CsZnP in Cmce by r²SCAN+rVV10 -> modulus of elasticity in shear 17 GPa, modulus of elasticity 44 GPa
NbTi$_{2}$Zr$_{2}$Ba$_{5}$N$_{10}$ in P4 by r²SCAN+rVV10 -> modulus of elasticity in shear 44 GPa, modulus of elasticity 118 GPa
tribarium tungstate in P2$_{1}$/c by r²SCAN+U -> modulus of elasticity in shear 39 GPa, modulus of elasticity 103 GPa
Sn$_{2}$CdO$_{5}$ in Cmcm by r²SCAN+rVV10 -> modulus of elasticity in shear 43 GPa, modulus of elasticity 118 GPa
Al$_{3}$ZnNi$_{5}$Ge in R3m by DFT-r2SCAN -> modulus of elasticity in shear 64 GPa, modulus of elasticity 171 GPa
HfNbONS2 in P21 by DFT-r2SCAN -> modulus of elasticity in shear 66 GPa, modulus of elasticity 173 GPa
VRuO$_{4}$ in Cmmm by DFT-r2SCAN -> modulus of elasticity in shear 111 GPa, modulus of elasticity 291 GPa
AlCu$_{2}$BTe$_{4}$ in I$\bar{4}$ by DFT-r2SCAN -> modulus of elasticity in shear 34 GPa, modulus of elasticity 87 GPa
Re$_{2}$CrCa$_{2}$O$_{12}$ in C2/c by DFT-r2SCAN -> modulus of elasticity in shear 24 GPa, modulus of elasticity 62 GPa
K3CuO2 in Pnnm by r²SCAN+U -> modulus of elasticity in shear 12 GPa, modulus of elasticity 32 GPa
delafossite CuInO2 in R-3m by DFT-r2SCAN -> modulus of elasticity in shear 40 GPa, modulus of elasticity 109 GPa
ZrW2O8 in P-3m1 by DFT-r2SCAN -> modulus of elasticity in shear 10 GPa, modulus of elasticity 27 GPa
Sn$_{2}$CaSrO$_{6}$ in R3 by DFT-r2SCAN -> modulus of elasticity in shear 55 GPa, modulus of elasticity 145 GPa
AlSiTe in R$\bar{3}$m by r²SCAN+rVV10 -> modulus of elasticity in shear 22 GPa, modulus of elasticity 55 GPa
Ni$_{2}$CoHf$_{2}$MgSb$_{3}$ in Cm by DFT-r2SCAN -> modulus of elasticity in shear 78 GPa, modulus of elasticity 195 GPa
V$_{3}$BiLa$_{2}$O$_{12}$ in P$\bar{1}$ by DFT-r2SCAN -> modulus of elasticity in shear 45.4 GPa, modulus of elasticity 122 GPa
Al$_{14}$Zn$_{3}$Ta$_{2}$Ge in P4/nmm by DFT-r2SCAN -> modulus of elasticity in shear 45 GPa, modulus of elasticity 119 GPa
MoVO$_{5}$F in Pc by DFT-r2SCAN -> modulus of elasticity in shear 35 GPa, modulus of elasticity 80 GPa
β-lithium metatitanate in C2/c by r²SCAN+U -> modulus of elasticity in shear 79 GPa, modulus of elasticity 194 GPa
Hf2ON2 in P-3c1 by DFT-r2SCAN -> modulus of elasticity in shear 104 GPa, modulus of elasticity 269 GPa
AgCuInGaTe4 in I-4 by r²SCAN+rVV10 -> modulus of elasticity in shear 20 GPa, modulus of elasticity 52 GPa
GaCu$_{3}$ in P6$_{3}$/mmc by DFT-r2SCAN -> modulus of elasticity in shear 52 GPa, modulus of elasticity 139 GPa
iridium oxide in Pa$\bar{3}$ by DFT-r2SCAN -> modulus of elasticity in shear 159 GPa, modulus of elasticity 410 GPa
Bi$_{8}$Sn$_{2}$AuCo$_{9}$Zr$_{6}$Hf$_{4}$ in P$\bar{4}$ by DFT-r2SCAN -> modulus of elasticity in shear 69 GPa, modulus of elasticity 175 GPa